Computed values

With r²SCAN, we obtain for α-Ti in P63/mmc a ρ0λ within the basal plane of 13.08 10⁻¹⁶ Ω m² and a product of resistivity and electron mean free path along the c direction of 10.46 10⁻¹⁶ Ω m². Calculations on bcc Nb (+1.5% biaxial strain in the (001) plane) with PBE yield a ρ0λ within the basal plane of 3.945 10⁻¹⁶ Ω m² and a product of resistivity and electron mean free path along the c direction of 3.761 10⁻¹⁶ Ω m². Calculations on nickeline (NiAs) with PBEsol yield a ρ0λ within the basal plane of 8.168 10⁻¹⁶ Ω m² and a product of resistivity and electron mean free path along the c direction of 7.546 10⁻¹⁶ Ω m². With PBEsol, we obtain for kotulskite (PdTe) (+1.5% biaxial strain in the (0001) plane, other dimensions held) a ρ0λ within the basal plane of 11.68 10⁻¹⁶ Ω m², a product of resistivity and electron mean free path along the c direction of 6.865 10⁻¹⁶ Ω m², a strain energy of 7.472 meV atom⁻¹ and a mean in-plane stress σ∥ (positive = tensile) of 3.676 GPa. Calculations on Re3Ta2 in R-3m with r²SCAN yield a ρ0λ within the basal plane of 8.802 10⁻¹⁶ Ω m², a product of resistivity and electron mean free path along the c direction of 10.16 10⁻¹⁶ Ω m², a Voigt-Reuss-Hill Poisson ratio ν_VRH of 0.284, a polycrystalline longitudinal sound velocity of 5.197 km s⁻¹, a polycrystalline transverse sound velocity of 2.856 km s⁻¹ and a θD^el of 376.9 K. With r²SCAN, we obtain for TaMo2 in I4/mmm (on the lattice of TaNi2) a ρ0λ within the basal plane of 5.341 10⁻¹⁶ Ω m² and a product of resistivity and electron mean free path along the c direction of 4.898 10⁻¹⁶ Ω m². With PBEsol, we obtain for B2 AlRu in Pm-3m (+2.4% biaxial strain in the (001) plane) a ρ0λ within the basal plane of 5.861 10⁻¹⁶ Ω m², a product of resistivity and electron mean free path along the c direction of 5.264 10⁻¹⁶ Ω m² and a mean in-plane stress σ∥ (positive = tensile) of 7.517 GPa. With r²SCAN, we obtain for Ba2N in R-3m (at 1 GPa) a ρ0λ within the basal plane of 25.34 10⁻¹⁶ Ω m² and a product of resistivity and electron mean free path along the c direction of 131.3 10⁻¹⁶ Ω m². With PBE+D3(BJ), we obtain for fcc Ag (-2% biaxial strain in the (001) plane) a ρ0λ within the basal plane of 8.403 10⁻¹⁶ Ω m², a product of resistivity and electron mean free path along the c direction of 8.329 10⁻¹⁶ Ω m² and a mean in-plane stress σ∥ (positive = tensile) of -1.892 GPa. Calculations on AlCuPt2 in I-4m2 with PBEsol yield a ρ0λ within the basal plane of 15.26 10⁻¹⁶ Ω m², a product of resistivity and electron mean free path along the c direction of 6.610 10⁻¹⁶ Ω m², a Voigt-Reuss-Hill Poisson ratio ν_VRH of 0.402, a polycrystalline longitudinal sound velocity of 4.357 km s⁻¹, a polycrystalline transverse sound velocity of 1.763 km s⁻¹ and a θD^el of 247.5 K. With LDA, we obtain for fcc Pd (+1.2% uniaxial strain along [001]) a ρ0λ within the basal plane of 4.061 10⁻¹⁶ Ω m², a product of resistivity and electron mean free path along the c direction of 4.017 10⁻¹⁶ Ω m², a strain energy of 0.674 meV atom⁻¹ and a uniaxial stress (+ tensile, − compressive) of 1.202 GPa. Calculations on AlCuNi in I4mm with r²SCAN yield a ρ0λ within the basal plane of 7.208 10⁻¹⁶ Ω m² and a product of resistivity and electron mean free path along the c direction of 7.805 10⁻¹⁶ Ω m². With PBEsol, we obtain for B1 LaSb (-3% biaxial strain in the (001) plane, other dimensions held) a ρ0λ within the basal plane of 76.71 10⁻¹⁶ Ω m², a product of resistivity and electron mean free path along the c direction of 80.95 10⁻¹⁶ Ω m², a strain energy of 33.01 meV atom⁻¹ and a mean in-plane stress σ∥ (positive = tensile) of -5.720 GPa. Calculations on RuRh in P3m1 with r²SCAN yield a ρ0λ within the basal plane of 4.272 10⁻¹⁶ Ω m² and a product of resistivity and electron mean free path along the c direction of 7.571 10⁻¹⁶ Ω m². Calculations on bcc Mo (+3% uniaxial strain along [111], other dimensions held) with r²SCAN yield a ρ0λ within the basal plane of 6.565 10⁻¹⁶ Ω m², a product of resistivity and electron mean free path along the c direction of 6.483 10⁻¹⁶ Ω m², a strain energy of 16.96 meV atom⁻¹ and a uniaxial stress (+ tensile, − compressive) of 10.71 GPa. Calculations on NbC in P-6m2 with PBEsol yield a ρ0λ within the basal plane of 6.527 10⁻¹⁶ Ω m² and a product of resistivity and electron mean free path along the c direction of 8.062 10⁻¹⁶ Ω m². Calculations on Ag2Sc in I4/mmm with PBEsol yield a ρ0λ within the basal plane of 15.57 10⁻¹⁶ Ω m² and a product of resistivity and electron mean free path along the c direction of 16.40 10⁻¹⁶ Ω m². Calculations on face-centered cubic Ir (+3.6% uniaxial strain along [001], other dimensions held) with PBE yield a ρ0λ within the basal plane of 3.915 10⁻¹⁶ Ω m², a product of resistivity and electron mean free path along the c direction of 3.620 10⁻¹⁶ Ω m², a strain energy of 31.56 meV atom⁻¹ and a uniaxial stress (+ tensile, − compressive) of 17.98 GPa. With PBE+rVV10L, we obtain for WGeTi in I4mm a ρ0λ within the basal plane of 21.40 10⁻¹⁶ Ω m² and a product of resistivity and electron mean free path along the c direction of 15.28 10⁻¹⁶ Ω m². Calculations on HfTiC2 in P4/mmm with LDA yield a ρ0λ within the basal plane of 25.46 10⁻¹⁶ Ω m² and a product of resistivity and electron mean free path along the c direction of 24.13 10⁻¹⁶ Ω m². Calculations on MoTiTa in I4mm with r²SCAN yield a ρ0λ within the basal plane of 5.535 10⁻¹⁶ Ω m² and a product of resistivity and electron mean free path along the c direction of 13.01 10⁻¹⁶ Ω m². Calculations on β-Sn in I41/amd with PBEsol yield a ρ0λ within the basal plane of 7.790 10⁻¹⁶ Ω m² and a product of resistivity and electron mean free path along the c direction of 8.841 10⁻¹⁶ Ω m². Calculations on AlRhRuMo in P4mm with r²SCAN yield a ρ0λ within the basal plane of 7.367 10⁻¹⁶ Ω m² and a product of resistivity and electron mean free path along the c direction of 9.545 10⁻¹⁶ Ω m². With r²SCAN, we obtain for Mo3Ta2 in R-3m a ρ0λ within the basal plane of 9.188 10⁻¹⁶ Ω m², a product of resistivity and electron mean free path along the c direction of 11.27 10⁻¹⁶ Ω m², a Voigt-Reuss-Hill Poisson ratio ν_VRH of 0.317, a polycrystalline longitudinal sound velocity of 5.421 km s⁻¹, a polycrystalline transverse sound velocity of 2.808 km s⁻¹ and a θD^el of 367.7 K. With PBEsol, we obtain for W2BSi in P-6m2 (on the lattice of W2CSi) a ρ0λ within the basal plane of 11.12 10⁻¹⁶ Ω m² and a product of resistivity and electron mean free path along the c direction of 5.767 10⁻¹⁶ Ω m². Calculations on EuGe2-type CaSi2 with PBEsol yield a ρ0λ within the basal plane of 26.11 10⁻¹⁶ Ω m² and a product of resistivity and electron mean free path along the c direction of 46.85 10⁻¹⁶ Ω m². With PBEsol, we obtain for δ-AuSn in P63/mmc (at 4 GPa) a ρ0λ within the basal plane of 10.11 10⁻¹⁶ Ω m² and a product of resistivity and electron mean free path along the c direction of 11.96 10⁻¹⁶ Ω m². With r²SCAN, we obtain for fcc Au (-2% biaxial strain in the (001) plane) a ρ0λ within the basal plane of 8.505 10⁻¹⁶ Ω m², a product of resistivity and electron mean free path along the c direction of 8.274 10⁻¹⁶ Ω m² and a mean in-plane stress σ∥ (positive = tensile) of -1.914 GPa. Calculations on Al3W2 in I4/mmm with r²SCAN yield a ρ0λ within the basal plane of 12.06 10⁻¹⁶ Ω m², a product of resistivity and electron mean free path along the c direction of 17.53 10⁻¹⁶ Ω m² and a Voigt-Reuss-Hill Poisson ratio ν_VRH of 0.309. With PBEsol, we obtain for CsCl-type LaMg (+1% uniaxial strain along [001]) a ρ0λ within the basal plane of 14.45 10⁻¹⁶ Ω m², a product of resistivity and electron mean free path along the c direction of 14.57 10⁻¹⁶ Ω m², a strain energy of 0.221 meV atom⁻¹ and a uniaxial stress (+ tensile, − compressive) of 0.229 GPa. Calculations on Cu2Pt in P-3m1 with PBEsol yield a ρ0λ within the basal plane of 7.214 10⁻¹⁶ Ω m² and a product of resistivity and electron mean free path along the c direction of 10.64 10⁻¹⁶ Ω m². With r²SCAN, we obtain for D022 TiAl3 in I4/mmm (-0.8% uniaxial strain along [001]) a ρ0λ within the basal plane of 13.91 10⁻¹⁶ Ω m², a product of resistivity and electron mean free path along the c direction of 14.97 10⁻¹⁶ Ω m², a strain energy of 0.726 meV atom⁻¹ and a uniaxial stress (+ tensile, − compressive) of -1.843 GPa.